Calculated properties

ordered W0.75Mo0.25O3 (I4mm); PET-OMat-S (machine-learned potential); lowest zone-center optical phonon frequency (negative if imaginary) -142.4 1/cm
Co3Ni (P2/m); EAM (force field); lowest zone-center optical phonon frequency (negative if imaginary) 111.0 1/cm
iron diboride (FeB2) (Pnma), +2% biaxial strain in (010), no Poisson relaxation; r2SCAN meta-GGA; lowest zone-center optical phonon frequency (negative if imaginary) 232.3 1/cm
GeZrO3 (Amm2), on the lattice of GeSnO3; DFT (PBE); lowest zone-center optical phonon frequency (negative if imaginary) -229.2 1/cm
Mg2Zn2SSe3 (P3m1), (0001)-plane biaxial strain: -1%; DFT (PBEsol); lowest zone-center optical phonon frequency (negative if imaginary) 39.04 1/cm; average ε∞ 5.703; zero-frequency electronic refractive index (directional average) 2.388
WPt (P4/mmm); EAM (force field); lowest zone-center optical phonon frequency (negative if imaginary) 79.17 1/cm
wurtzite indium antimonide, (11-20)-plane biaxial strain: +3%; DFT (PBE); lowest zone-center optical phonon frequency (negative if imaginary) 32.45 1/cm
CoAgAl2 (P4/mmm), -3% biaxial strain in the (001) plane, other dimensions held; DFT (PBEsol); lowest zone-center optical phonon frequency (negative if imaginary) 104.2 1/cm
Hg2CdSTe2 (Imm2); DFT (PBE); lowest zone-center optical phonon frequency (negative if imaginary) 20.08 1/cm
cubic perovskite sodium tantalate; SevenNet-0+D3(BJ) (machine-learned potential); lowest zone-center optical phonon frequency (negative if imaginary) 21.86 1/cm
HfZrMo4N6 (R3); PET-OMat-S (machine-learned potential); lowest zone-center optical phonon frequency (negative if imaginary) 130.0 1/cm
Ga2AlN3 (Immm), -1% uniaxial strain along [100]; DFT (PBEsol); lowest zone-center optical phonon frequency (negative if imaginary) 168.8 1/cm; average ε∞ 6.891
Li5SbO5 (C2/m); DFT (PBEsol); lowest zone-center optical phonon frequency (negative if imaginary) 174.3 1/cm; average ε∞ 3.288; zero-frequency electronic refractive index (directional average) 1.813
Ga2Ru (P4/mmm); SevenNet-l3i5 (machine-learned potential); lowest zone-center optical phonon frequency (negative if imaginary) 94.16 1/cm
In3Ga4AlAs8 (Pm); PET-OMat-S (machine-learned potential); lowest zone-center optical phonon frequency (negative if imaginary) 36.99 1/cm
PZT 50/50 (Pb2ZrTiO6) (P4mm), (001)-plane biaxial strain: +1.2%; PET-OMat-S (machine-learned potential); lowest zone-center optical phonon frequency (negative if imaginary) -60.97 1/cm
CdVO3 (P4mm); DFT (PBEsol); lowest zone-center optical phonon frequency (negative if imaginary) 97.19 1/cm
HgCd2SeTe2 (I-4m2); Stillinger-Weber (force field); lowest zone-center optical phonon frequency (negative if imaginary) 53.89 1/cm
berndtite (tin disulfide) (P-3m1), (0001)-plane biaxial strain: +1.2%; PBE+D3(BJ); lowest zone-center optical phonon frequency (negative if imaginary) 195.4 1/cm; average ε∞ 8.270; vs experimental value: unstrained SnS2 (P-3m1): electronic permittivity = 5.7 (along c, infrared reflectivity)
ordered SnS0.5Se0.5, ultrathin sheet; PET-OMat-S (machine-learned potential); lowest zone-center optical phonon frequency (negative if imaginary) -73.98 1/cm
ordered AlP0.5Sb0.5 (P-4m2), sheared by +2.4% between the [110] and [001] axes; PET-OMAD-S (machine-learned potential); lowest zone-center optical phonon frequency (negative if imaginary) 92.42 1/cm
InGaSe2 (R3m), at 6 GPa; rVV10; lowest zone-center optical phonon frequency (negative if imaginary) 49.30 1/cm
tin dioxide (SnO2) (P6_222); DFT (PBEsol); lowest zone-center optical phonon frequency (negative if imaginary) -93.83 1/cm; average ε∞ 3.055; vs experimental value: SnO2 (rutile, P42/mnm): electronic permittivity = 4
wurtzite gallium antimonide; DFT (PBE); lowest zone-center optical phonon frequency (negative if imaginary) 39.11 1/cm
rock-salt SrTe (Fm-3m), +0.8% biaxial strain in the (001) plane; r2SCAN meta-GGA; lowest zone-center optical phonon frequency (negative if imaginary) 110.2 1/cm
Ga4TeSeS2, ultrathin sheet; SevenNet-l3i5 (machine-learned potential); lowest zone-center optical phonon frequency (negative if imaginary) 44.09 1/cm
SrMgTi2O6 (P4mm); DFT (PBEsol); lowest zone-center optical phonon frequency (negative if imaginary) 126.2 1/cm; average ε∞ 4.996; zero-frequency electronic refractive index (directional average) 2.235; optical anisotropy Δn (ne − no) -0.104
potassium metagermanate (K2GeO3) (C2/c); MACE-MPA-0 (machine-learned potential); lowest zone-center optical phonon frequency (negative if imaginary) -79.96 1/cm
SnGeCO (R3m); SevenNet-0 (machine-learned potential); lowest zone-center optical phonon frequency (negative if imaginary) 93.96 1/cm
LiMg6InO8 (P4/mmm); PET-OMat-S+D3(BJ) (machine-learned potential); lowest zone-center optical phonon frequency (negative if imaginary) 134.7 1/cm
Ag5In4Sn (Cm); PET-OMat-S (machine-learned potential) (remark: doubtful: it relaxed to a cell whose proportions differ from the given one's by over 8%); lowest zone-center optical phonon frequency (negative if imaginary) 26.74 1/cm
2H-aluminum phosphide, [1-100] axis strained uniaxially by -1%; GFN1-xTB (tight binding); lowest zone-center optical phonon frequency (negative if imaginary) 92.88 1/cm